1. KFeCl2F (P4/mmm): r²SCAN+U mean net atomic charge of K from Bader analysis 0.87 e, mean net atomic charge of Fe from Bader analysis 1.48 e, mean net atomic charge of Cl from Bader analysis -0.77 e, mean net atomic charge of F from Bader analysis -0.81 e